At the the Bethe-Salpeter equation for an X-ray absorption spectrum (on r2SCAN's bands) level, (NO2)BrF6 [C2/m] shows a Bethe–Salpeter N 1s photoabsorption cross section at the lowest-energy peak of 15.33 Mb. According to the Bethe-Salpeter equation for an X-ray absorption spectrum (on r2SCAN's bands), (HF)3(NF3) [R-3, rhombohedral] has a Bethe–Salpeter N 1s photoabsorption cross section at the lowest-energy peak of 25.222 Mb.